First-principles data

Q: What does r2SCAN+rVV10 with HSE06 band edges give for the HfO₂(100) (P4₂/nmc)/NaMgF₃(010) (Pnma) interface?
A: The valence-band offset (film minus the substrate) is 2.60 eV and the conduction-band offset (film minus the substrate) is -0.70 eV.

Q: What does r2SCAN+rVV10 give for the SrBi₂Ta₂O₉(100) (Cmc2₁)/ZnGeP₂(100) (I-42d) interface?
A: The work of interfacial separation is 1.53 J/m^2, the minimum atom–atom distance between film and substrate is 1.81 angstrom and the interfacial dipole energy is 0.67 eV.